With DD-PBE0 on HSE06 geometries, we obtain for P on C's site next to vanadium (V, which isn't a vacancy) on Si's site in 4H-SiC [P63mc] (4H polytype, charge 0, spin 1, on the quasi-cubic site of C and the quasi-cubic site of Si, about C3v symmetry, nucleus: V with 4 C at 1.99 to 2.47 Å and 1 P at 2.28 Å, part of the defect and with the most spin) (remark: not checked against measurements) an eQV_zz/h (⁵¹V) of 0.82 MHz.